Calculated properties

According to rev-vdW-DF2, NiCl2* + H* → NiCl* + HCl* on Si-terminated NiSi2(111) (remark: this method puts whole depositions too far uphill) has a reaction energy relative to isolated adsorbed species, without coadsorbate interactions of 0.49 eV.
At the optB88-vdW//r2SCAN+rVV10 level, the reaction RuO4 → RuO3* + O* at a full inhibitor layer of ethanol (bound by EtOH → C2H5O* + ½ H2; 6.7 per nm²) on pristine TiN(100) (1.78 nm² cell) (remark: not checked against measurements; a surface atom is drawn up, over an unknown barrier) shows a ΔE, separated reactants → adsorbed products of -3.08 eV.
According to RPBE//rev-vdW-DF2, the reaction CH3C(CH2)CH2* → CH3C(CH)CH2* + H* on W(110) (remark: not checked against measurements) has a reaction energy relative to isolated adsorbed species, without coadsorbate interactions of -0.49 eV.
According to r2SCAN+rVV10, the reaction [C4H9O3P]H* + MoO2Cl2 → [C4H9O3P]MoOCl2(OH)* at a full inhibitor layer of butylphosphonic acid (bound by BuPO3H2 → PC4H10O3* + ½ H2; 5.9 per nm²) on pristine Mo(110) (1.54 nm² cell) (remark: not checked against measurements) has a ΔE, separated reactants → adsorbed products of -0.56 eV.
At the HSE06-D3(BJ)//r2SCAN+rVV10 level, the reaction [C2H3O2]* + Hf(OiPr)4 → OiPr* + [C2H3O2]Hf(OiPr)3 (Hf(OiPr)4 = tetraisopropoxohafnium) at a full inhibitor layer of acetic acid (bound by AcOH + OH* → C2H3O2* + H2O; 3.4 per nm²) on OH-terminated amorphous SiO2 (4.1 OH nm⁻²) (1.45 nm² cell) (remark: not checked against measurements; one patch of a glass that a learned potential made; the slab has a lower form) shows a ΔE, separated reactants → adsorbed products of -1.49 eV and an E(separated products) − E(separated reactants) of -0.22 eV.
At the r2SCAN+rVV10//rev-vdW-DF2 level, CNH* → CN* + H* on Rh(111) (remark: not checked against measurements; the slab's lower magnetic state isn't used) shows a reaction energy relative to isolated adsorbed species, without coadsorbate interactions of 0.03 eV.
At the RPBE//rev-vdW-DF2 level, SiCl2I2* dissociation into SiClI2* and Cl* on the Si-terminated C49-TiSi2(021) surface (a < c < b) (remark: not checked against measurements; the surface itself rearranges; an adsorbate has partly split) shows a reaction energy relative to isolated adsorbed species, without coadsorbate interactions of -0.63 eV.
According to optB88-vdW//rev-vdW-DF2, the reaction NHN* → NH* + N* on Ir(111) (remark: not checked against measurements) has a reaction energy relative to isolated adsorbed species, without coadsorbate interactions of -1.17 eV.